First-principles data

r2SCAN+rVV10 gives SiCl4 adsorbed on Si(111), with one Cl on each top Si atom (coverage 0.87 per nm², intact) (remark: not checked against measurements) an adsorbate binding energy E_b (more negative = stronger binding) of -0.30 eV.

RPBE-D3//r2SCAN+rVV10 gives AlEt2Cl adsorbed on α-cristobalite SiO2(101) with 4.9 single silanols per nm² (adsorbed as the whole molecule, 0.61 per square nanometre) (remark: the same calculation in r2SCAN+rVV10 missed its lab check; counts from the monomer, though the vapour can be largely dimers) an adsorbate binding energy E_b (more negative = stronger binding) of -1.23 eV.

HSE06-D3//r2SCAN+rVV10 predicts that H2S adsorbed on bare GaSb(110) (coverage 0.63 per nm², intact) (remark: the same calculation in r2SCAN+rVV10 missed its lab check) has an adsorbate binding energy E_b (more negative = stronger binding) of -0.89 eV.

rev-vdW-DF2 gives BHCl2 adsorbed on the Co(0001) surface (remark: this method missed its lab check) an adsorption energy ΔE_ads (exothermic negative) of -1.66 eV and a ΔE_form with HCl, BH3 and H2 gases as the energy reference of -3.45 eV.

RPA@PBEsol//r2SCAN+rVV10 predicts that HfCl4 on O-precovered Ru(0001) (quarter monolayer, hcp hollows, 2×2 periodicity) (adsorbed as the whole molecule, 0.99 per square nanometre) (remark: not checked against measurements) has an adsorbate binding energy E_b (more negative = stronger binding) of -2.41 eV.

HSE06-D3//r2SCAN+rVV10 gives SiH4 adsorbate on a clean amorphous HfO2 substrate (adsorbed as the whole molecule, 0.84 per square nanometre) (remark: not checked against measurements; one small patch, and a learned potential made the glass; at best metastable, as a reacted form is lower in r2SCAN+rVV10) an adsorbate binding energy E_b (more negative = stronger binding) of -1.04 eV.

optB88-vdW//rev-vdW-DF2 gives SiH2I2 on Si-terminated NiSi2(111) (remark: the same calculation in rev-vdW-DF2 missed its lab check) an adsorption energy ΔE_ads (exothermic negative) of -0.65 eV and a ΔE_form with HI, SiH4 and H2 gases as the energy reference of -2.01 eV.

rev-vdW-DF2 gives WCl5 on Ir(111) bearing a (2×2) quarter layer of O at fcc sites (adsorbed as the whole molecule, 0.98 per square nanometre) (remark: not checked against measurements; a bond of the surface opens) an adsorbate binding energy E_b (more negative = stronger binding) of -3.27 eV.

optB88-vdW//rev-vdW-DF2 predicts that CH3OH adsorbed on Rh(111) precovered with 6.0 CO per nm² (1.01 nm² cell) (remark: the same calculation in rev-vdW-DF2 missed its lab check on clean surfaces) has an adsorption energy ΔE_ads (exothermic negative) of -1.15 eV and a ΔE_ads relative to the clean surface (positive = weaker adsorption) of -0.45 eV.

r2SCAN+rVV10 gives TiN(111) with a full layer of O in place of the next N layer, with adsorbed H2 (adsorbed as the whole molecule, 1.08 per square nanometre) (remark: not checked against measurements; an idealized termination) an adsorbate binding energy E_b (more negative = stronger binding) of -0.04 eV.

r2SCAN+rVV10//rev-vdW-DF2 gives CH3Cl on the Sc/Si-terminated ScSi(010) surface (c < a < b setting) (remark: the same calculation in rev-vdW-DF2 missed its lab check; the program warned about an electronic state) an adsorption energy ΔE_ads (exothermic negative) of -0.66 eV and a ΔE_form with CH4, HCl and H2 gases as the energy reference of 0.28 eV.

r2SCAN+rVV10 predicts that 1,5-cyclooctadiene adsorbed on bare Cu(111) (adsorbed as the whole molecule, 1.14 per square nanometre) (remark: this method missed its lab check) has an adsorbate binding energy E_b (more negative = stronger binding) of -0.93 eV.